revPBE predicts that K3P [P63/mmc] has a lowest optical phonon at the zone centre (negative if imaginary) of 59.22 cm⁻¹. PBEsol predicts that cubic cesium cadmium chloride [Pm-3m] has a lowest optical phonon at the zone centre (negative if imaginary) of 46.54 cm⁻¹.